{"formula": "bare W(110)", "case": "reaction SiMe2(NMe2)2 → SiMe2(NMe2)* + NMe2* (SiMe2(NMe2)2 = bis(dimethylamino)dimethylsilane), 1.13 nm² cell", "xc": "RPBE//r²SCAN+rVV10", "remark": "r2SCAN+rVV10 missed its lab check on barriers; crowded by its periodic images", "activation energy Ea referenced to the adsorbed state [eV]": 0.42, "transition-state energy referenced to the reactants at infinite separation [eV]": 1.04}